Simulation summary

According to RPBE ΔSCF on r2SCAN+rVV10 geometries, a surface W atom (bonded to 10 W, and to O of the adsorbate; 0.1 Å above the adsorbate-free surface's top heavy atom; one of 3 alike) beside reacted NO (split into N (on W) and O (on W)) on clean W(110) (adsorbate coverage of 0.88 per nm²) (remark: its lab check passed, but had no case like this; other products may be lower) has a W 4f7/2 core-level binding energy (CLBE, Fermi-level reference, aligned to one measured peak) of 31.50 eV and a W 4f7/2 BE shift from the substrate signal of 0.11 eV.